## an O vacancy with added H near the interface of amorphous Al2O3 on amorphous SiO2, 0.6 Å into the amorphous Al2O3 from interface 1
TASK results
remark: one site in one model; a metastable level in HSE06; the glass itself may hold the carrier; includes a wider rearrangement of the stack; the same calculation in HSE06 missed its lab check
+1/0 CTL referenced to the VBM of amorphous Al2O3: 5.48 eV